Simulation summary

rock-salt CrN, In_Cr, site fraction 1/16 / HSE06 (remark: not the ground state; doubtful) / M_tot per cell: 45 μ_B
Cs3TeO3F3 [R3], N_O, site fraction 1/9 / r2SCAN / M_tot per cell: 1 μ_B / largest local magnetic moment (spin contribution): 0.717 μ_B
Pd2NiZn [Fm-3m] / PBEsol / M_tot per cell: 4.551 μ_B / largest local magnetic moment (spin contribution): 0.489 μ_B
MnFeCo2Ni4 [P4/mmm], Ru_Co (next to 4 Mn and 8 Ni), site fraction 1/8 / PBEsol (remark: doubtful) / M_tot per cell: 40.86 μ_B